{"compound": "hexagonal close-packed Ti", "system": "Zn–vacancy pair, most stable configuration on the diffusion path", "method": "r²SCAN", "remark": "a rival form or path lies close; the same calculation in PBEsol missed its lab check", "Ω_rel [Å3]": -9.2}
{"compound": "Al3Nb", "space_group": "I4/mmm", "system": "W replacing Al, Al 2b site, D0_22 structure", "method": "r²SCAN", "remark": "it's magnetic in only some functionals", "point-defect relaxation volume from a 256-site supercell calculation [Å3]": 3.1, "nearest defect atom–Nb distance [angstrom]": 2.74, "Bader charge of the W defect atom [e]": -1.47, "W defect site moment along the supercell's total magnetic moment [μB]": 0.40}
{"compound": "monoclinic Ga2O3", "system": "Hf replacing Ga, lowest-energy configuration for each charge state", "method": "HSE", "remark": "not checked against measurements", "relaxation volume ΔV_rel of the +1 charge state, Fermi energy at the valence band edge [Å3]": 8.0, "relaxation volume in charge state +1 with the Fermi level at the conduction band minimum [Å3]": 15.4, "slope of defect formation energy vs. (001) biaxial tensile strain, charge state +1, Fermi level at VBM [meV/%]": -127, "first derivative of the defect formation energy with respect to tensile strain, [100] uniaxial stress, q = +1, Fermi level pinned at the top of the valence band [meV/%]": -22}
{"compound": "3C-CSi", "system": "vacant C site complexed with B replacing C, lowest-energy configuration for each charge state", "method": "r²SCAN", "remark": "not checked against measurements", "relaxation volume ΔV_rel of the -1 charge state, Fermi energy at the valence band edge [Å3]": 2.9, "relaxation volume in charge state -1 with the Fermi level at the conduction band minimum [Å3]": 3.3, "min. slope of formation energy vs. (001) biaxial tensile strain across orientational variants of the defect, q = -1, E_F = VBM [meV/%]": -191, "maximum dE_f/dε over defect orientations for biaxial tensile strain in the (001) plane, q = -1, E_F at the VBM [meV/%]": 217, "lowest slope of formation energy vs. tensile strain among defect orientations, uniaxial stress along [110], charge -1, Fermi level at the valence band maximum [meV/%]": -110, "max ∂E_form/∂ε for [110] uniaxial stress, tension positive, maximum taken over orientations, charge state q = -1, ε_F = VBM [meV/%]": 127}
{"compound": "diamond cubic Si", "system": "Cl in an interstitial position, lowest-energy configuration for each charge state", "method": "HSE", "Ω_rel at q = 0 [Å3]": 18.2, "minimum dE_f/dε over defect orientations for biaxial tensile strain in the (001) plane, charge state 0 [meV/%]": -143, "biaxial strain coefficient of the defect formation energy ((001) plane, tensile positive), highest value over all orientations, charge state 0 [meV/%]": -136, "strain sensitivity of the defect formation energy under [110] uniaxial tensile stress, signed minimum over orientations (q = 0) [meV/%]": -127, "dE_f/dε for uniaxial stress ∥ [110] (ε > 0 in tension, q = 0, max. over orientations) [meV/%]": -5}
{"compound": "bixbyite In2O3", "space_group": "Ia-3", "system": "Os on In's site, in its lowest form at each charge", "method": "r²SCAN", "remark": "not checked against measurements", "relaxation volume ΔV_rel of the +1 charge state, Fermi energy at the valence band edge [Å3]": -4.6, "relaxation volume in charge state +1 with the Fermi level at the conduction band minimum [Å3]": 0.8}
{"compound": "rhombohedral AlLaO3", "space_group": "R-3c", "system": "H in an interstitial position, most stable configuration on the diffusion path", "method": "GGA-PBEsol", "remark": "rough, as the host's stress is far from linear; a rival form or path lies close; not checked against measurements", "relaxation volume ΔV_rel of the -1 charge state, Fermi energy at the valence band edge [Å3]": 5.7, "relaxation volume in charge state -1 with the Fermi level at the conduction band minimum [Å3]": 6.9}
{"compound": "baddeleyite (O2Zr)", "system": "vacant O site complexed with Si replacing Zr, lowest-energy configuration for each charge state", "method": "HSE", "remark": "not checked against measurements", "Ω_rel at q = 0 [Å3]": 2.4, "slope of the defect formation energy versus biaxial strain in the (001) plane (tensile positive) for charge state 0 [meV/%]": 29, "strain derivative of the defect formation energy under uniaxial tension along [100], charge state 0 [meV/%]": 11}